DFT results

[HISS] N vacancy near the Si3N4-on-Si(001) interface after F addition to the defect, distance from interface 1 into the amorphous Si3N4: 2.1 Å (remark: one site in one model; a lower state of another sort isn't counted; includes a wider rearrangement of the stack; the defect moves or rebonds away from this site; not checked against measurements): binding energy relative to an isolated F atom with the Fermi level at the Si valence band maximum (positive = bound) = 7.31 eV, binding energy relative to an isolated F atom with the Fermi level at Si midgap (positive = bound) = 8.01 eV
[HISS] O vacancy with added F near the Al2O3/4H-SiC(0001) interface, 0.8 Å into the a-Al2O3 from interface 1, (0001) Si face of 4H-SiC in contact with Al2O3 (remark: one site in one model; a lower structure may be missing; not checked against measurements): F binding energy E_b (vs. free atom, positive = bound, E_F at the 4H-SiC VBM) = 5.29 eV
[HISS] an N dangling bond (backed by two Si) with added F near the interface of Si3N4 on the polar faces of GaN, 5.4 Å into the amorphous Si3N4 from interface 1, the Ga face, (0001), of GaN against Si3N4 (remark: one site in one model; the site was built around H, so may be tight; a lower structure may be missing; the passivant doesn't stay bonded at the defect; the defect moves or rebonds away from this site; not checked against measurements): binding energy E_b referenced to an isolated F atom, positive for a bound state, with the defect charge unchanged at -1 = 3.17 eV, fluorine binding energy referenced to the isolated atom (Fermi energy at the center of the GaN bandgap, positive if favorable) = 2.99 eV, binding energy with respect to free atomic fluorine for a Fermi level at the GaN conduction-band edge (positive means favourable) = 4.06 eV
[DFT-r2SCAN] oxygen-vacancy–fluorine complex near the interface of an amorphous Al2O3 film on amorphous SiO2, distance from interface 1 into the amorphous SiO2: 0.5 Å (remark: one site in one model; includes a wider rearrangement of the stack; not checked against measurements): binding energy E_b referenced to an isolated F atom, positive for a bound state, with the defect charge unchanged at +1 = 7.34 eV, F binding energy with E_F at midgap of a-Al2O3 (free-atom reference, positive = bound) = 5.85 eV, E_b(F) at E_F = E_C of a-Al2O3 (vs. free F atom, E_b > 0 means bound) = 5.61 eV
[DFT-r2SCAN] C dangling bond with three Si neighbors and an added F atom near the 4H-SiC(11-20)/SiO2 interface, 0.9 Å deep in the 4H-SiC, measured from interface 2 (remark: one site in one model; the site was built around H, so may be tight; a lower structure may be missing; the passivant doesn't stay bonded at the defect; the defect moves or rebonds away from this site; its rebonding leaves an atom further out short of a bond; its depth differs with its charge; not checked against measurements): binding energy relative to an isolated F atom with the Fermi level at the conduction band minimum of 4H-SiC (positive = bound) = 3.74 eV
[DFT-r2SCAN] Si dangling bond (backed by three O) with added F near the interface of SiO2 on Si0.75Ge0.25(001) strained to Si, distance from interface 2 into the amorphous SiO2: 3.6 Å (remark: one site in one model; the site was built around H, so may be tight; a lower structure may be missing; not checked against measurements): binding energy E_b referenced to an isolated F atom, positive for a bound state, with the defect charge unchanged at 0 = 7.04 eV, binding energy relative to an isolated F atom (positive if bound) with the Fermi level at the valence band maximum of Si0.75Ge0.25 = 7.04 eV, fluorine binding energy referenced to the isolated atom (Fermi energy at the center of the Si0.75Ge0.25 bandgap, positive if favorable) = 7.04 eV, binding energy with respect to free atomic fluorine for a Fermi level at the Si0.75Ge0.25 conduction-band edge (positive means favourable) = 7.04 eV
[HISS] Ge dangling bond (backed by two Ge and one Si) with added F near the interface of SiO2 on relaxed Si0.25Ge0.75(001), 0.5 Å from interface 2 on the Si0.25Ge0.75 side (remark: one site in one model; the site was built around H, so may be tight; a lower structure may be missing; not checked against measurements): binding energy E_b referenced to an isolated F atom, positive for a bound state, with the defect charge unchanged at 0 = 4.73 eV, binding energy relative to an isolated F atom (positive if bound) with the Fermi level at the valence band maximum of Si0.25Ge0.75 = 4.73 eV, fluorine binding energy referenced to the isolated atom (Fermi energy at the center of the Si0.25Ge0.75 bandgap, positive if favorable) = 4.73 eV, binding energy with respect to free atomic fluorine for a Fermi level at the Si0.25Ge0.75 conduction-band edge (positive means favourable) = 4.25 eV
[DFT-r2SCAN] an O vacancy with added F near the interface of amorphous Al2O3 on β-Ga2O3(-201), 5.0 Å into the amorphous Al2O3 from interface 1 (remark: one site in one model; not checked against measurements): binding energy E_b referenced to an isolated F atom, positive for a bound state, with the defect charge unchanged at +1 = 7.32 eV
[DFT-HSE06] an N dangling bond (backed by three Ga) with added F near the interface of SiO2 on the polar faces of GaN, 1.1 Å into the GaN from interface 2, the N face, (000-1), of GaN against SiO2 (remark: one site in one model; the site was built around H, so may be tight; a lower structure may be missing; the passivant doesn't stay bonded at the defect; the defect moves or rebonds away from this site; not checked against measurements): binding energy E_b referenced to an isolated F atom, positive for a bound state, with the defect charge unchanged at -1 = 1.97 eV, fluorine binding energy referenced to the isolated atom (Fermi energy at the center of the GaN bandgap, positive if favorable) = 1.76 eV, binding energy with respect to free atomic fluorine for a Fermi level at the GaN conduction-band edge (positive means favourable) = 2.91 eV
[DFT-HSE06] V_As–F complex near the interface of Al2O3 with Ga-terminated GaAs(001), 1.7 Å into the GaAs from interface 1, its upper cation-terminated (001) face against Al2O3 (remark: one site in one model; the defect moves or rebonds away from this site; includes a wider rearrangement of the stack; its depth differs with its charge; not checked against measurements): binding energy E_b referenced to an isolated F atom, positive for a bound state, with the defect charge unchanged at 0 = 5.27 eV, binding energy E_b referenced to an isolated F atom, positive for a bound state, with the defect charge unchanged at -2 = 5.45 eV, binding energy with respect to free atomic fluorine for a Fermi level at the GaAs conduction-band edge (positive means favourable) = 4.80 eV
[DFT-r2SCAN] V_N–F complex near the Al2SiO5/GaN(0001) interface, Al2SiO5/GaN interface 1, gallium-polar (0001) orientation of the GaN, 1.5 Å into the GaN (remark: one site in one model; the defect moves or rebonds away from this site; its depth differs with its charge; not checked against measurements): binding energy with respect to free atomic fluorine for a Fermi level at the GaN conduction-band edge (positive means favourable) = 4.89 eV